HSE06 run on Bi₂₅FeO₄₀ (P23) finished: largest magnitude of the magnetisation integrated over one Fe-centred atomic sphere = 3.81 μB, largest magnitude of the magnetisation integrated over one O-centred atomic sphere = 0.16 μB
HSE06 run on CeMo₂O₈Tl (P-3m1) finished: largest magnitude of the magnetisation integrated over one Ce-centred atomic sphere = 0.94 μB